First-principles data

DFT (r2SCAN) gives Se-site P (P_{Se}) (next to 4 Mg) in tetragonal ordered Mg0.4Hg0.2Zn0.4Se (I-4m2) (sublattice concentration 1/25) a ΔE_sub of 3.2 eV. hybrid DFT (HSE06) gives In substituting for Si in Rh2CuSi (P4/mmm) (1 in 8) a ΔE_sub of 2.4 eV.